We ran transition-state theory on ωB97M-V//r2SCAN+rVV10 on the reaction SiH4(g) + Cl* → H* + SiH3Cl(g) (exchange with a surface group; the two bonds swap partners) at a surface Si atom on Cl-terminated Si0.5Ge0.5(001)-(2×1) at the in-plane lattice parameter of Si (−2.0% strain) (surface cell area 2.36 nm²) (remark: not checked against measurements; one random arrangement of the alloy) and found that its log10 of the number of barrier crossings per second per free site from the gas at 1 Torr, 400 °C is -8.2, its log10 of the number of barrier crossings per second per free site from the gas at 1 Torr, 600 °C is -5.6, its log10 of the number of barrier crossings per second per free site from the gas at 1 Torr, 800 °C is -3.9 and its log10 of the number of barrier crossings per second per free site from the gas at 1 Torr, 1000 °C is -2.7.